DFT results

WAs₂ (#36) by DFT-r2SCAN => lattice constant a 3.301 Å, lattice constant b 11.73 Å, lattice constant c 5.306 Å, density 10.78 g/cm³, mean distance to the nearest neighbour 2.464 Å, shortest distance from As to its first shell of neighbours 2.401 Å
Cs2NaNF6 (Fm-3m), at 9 GPa by r2SCAN+D4+SOC => volume 13.6 Å³/atom